DFT results

With DFT-r2SCAN, we obtain for HfH (P42/mmc) a phonon-limited resistivity at 300 K along the best direction of 12.80 μΩ cm.
With r2SCAN+rVV10, we obtain for AuScGe2Se4 (I4/mmm) a net magnetic moment of 0.00 μB/atom.
With DFT-PBE, we obtain for tetragonal PtCdIn (P4/nmm) a calculated band gap of 0.00 eV.
With r2SCAN+rVV10, we obtain for La6Ge3I5 (C2/m) a calculated band gap of 0.00 eV.